Simulation summary

With r2SCAN+rVV10, we obtain for orthorhombic Hg2SiO4 (space group Fddd) a cell volume per atom of 14 A^3/atom.